Calculated properties

With DFT (LDA), we obtain for alumina [R3m, rhombohedral] (uniaxial strain ∥ [0001]: +2.4%, transverse dimensions constant) an energy relative to the unstrained cell of 6.260 meV/atom and a uniaxial stress, positive in tension of 9.341 GPa.
With PBE+U, we obtain for GdMnSe4Y [P21, monoclinic] a largest spin moment on one atom of 6.890 μB.
Calculations on Pb2SeTe [P4mm] (-0.5% uniaxial strain along [001]) with MACE-MPA-0 (machine-learned potential) (remark: without LO-TO splitting) yield a top optical phonon of 99 cm-1.
With DFT (LDA), we obtain for NbO10Ta3 [Pm, monoclinic] (+2.4% isotropic strain within the (001) plane) an energy relative to the unstrained cell of 3.339 meV/atom and a mean in-plane stress, positive in tension of 1.205 GPa.